Simulation summary

Crystal; Symmetry; Method; Remark; Result; experimental value
Ba7Sr8BiO2(O2)15; P1; DFT (r2SCAN); the magnetic order is undecided; "maximum local moment m_max 0.69 μB; μ_0M 0.02 T; min(E_non-FM) − E_FM 0.0 meV per magnetic atom"; -
BaCuGa; P-6m2; DFT (r2SCAN); the magnetic order is undecided; "maximum local moment m_max 0.10 μB; μ_0M 0.09 T; absolute spin polarisation at the Fermi level 3 %"; -
CaCr4C4; I4/m; DFT (r2SCAN); -; "maximum local moment m_max 0.73 μB; μ_0M 0.36 T; absolute spin polarisation at the Fermi level 13 %; min(E_non-FM) − E_FM 8 meV per magnetic atom"; -
Y24Cu7NiO48; P-1; r²SCAN+U; the magnetic order is undecided; "maximum local moment m_max 0.95 μB; μ_0M 0.01 T; min(E_non-FM) − E_FM 0.0 meV per magnetic atom"; -
Ba2Ni2Si; R-3m; r²SCAN+rVV10; the magnetic order is undecided; "maximum local moment m_max 0.08 μB; μ_0M 0.08 T; absolute spin polarisation at the Fermi level 13 %"; -
Zr4PtGa; P4/mcc; DFT (r2SCAN); the magnetic order is undecided; "maximum local moment m_max 0.05 μB; μ_0M 0.04 T; absolute spin polarisation at the Fermi level 7 %; min(E_non-FM) − E_FM 0.0 meV per magnetic atom"; -
TbScGe; I4/mmm; DFT (r2SCAN); 4f moments left out; "maximum local moment m_max 0.26 μB; μ_0M 0.15 T; absolute spin polarisation at the Fermi level 48 %; min(E_non-FM) − E_FM 13 meV per magnetic atom"; -
V3MoO6; R-3; r²SCAN+U; -; "maximum local moment m_max 1.71 μB; μ_0M 0.64 T; min(E_non-FM) − E_FM -32 meV per magnetic atom"; -
GdCo12B6; R-3m; DFT (r2SCAN); -; "maximum local moment m_max 7.14 μB; μ_0M 0.16 T; absolute spin polarisation at the Fermi level 30 %; min(E_non-FM) − E_FM -10 meV per magnetic atom"; ordered moment = 6.9 μB (for Gd, 4 K, neutron diffraction), saturation moment per atom = 0.111 μB (SrNi12B6 type, 4.2 K)
Y8WSi7O28; Cm; r²SCAN0; the magnetic order is undecided; "maximum local moment m_max 0.76 μB; μ_0M 0.04 T"; -
Zr7VMo8O32; C2; r²SCAN+U; -; "maximum local moment m_max 1.28 μB; μ_0M 0.39 T; min(E_non-FM) − E_FM 4 meV per magnetic atom"; -
Ni8Zn; Immm; r²SCAN+rVV10; -; "maximum local moment m_max 0.76 μB; μ_0M 0.62 T; absolute spin polarisation at the Fermi level 67 %; min(E_non-FM) − E_FM 42 meV per magnetic atom"; -
Sc3Pb; I4/mmm; DFT (r2SCAN); -; "maximum local moment m_max 0.41 μB; μ_0M 0.00 T; absolute spin polarisation at the Fermi level 0.00 %; min(E_non-FM) − E_FM -14 meV per magnetic atom"; -
Tl2NpF6; C2/c; DFT (r2SCAN); the magnetic order is undecided; "maximum local moment m_max 2.60 μB; μ_0M 0.22 T; min(E_non-FM) − E_FM 0.0 meV per magnetic atom"; -
GdYFe2O6; Pmc21; DFT (r2SCAN); the magnetic order is undecided; "maximum local moment m_max 6.85 μB; μ_0M 0.00 T; min(E_non-FM) − E_FM -193 meV per magnetic atom"; -
Li2Mn3O7; P-1; DFT (r2SCAN); -; "maximum local moment m_max 2.43 μB; μ_0M 0.00 T; min(E_non-FM) − E_FM -7 meV per magnetic atom"; -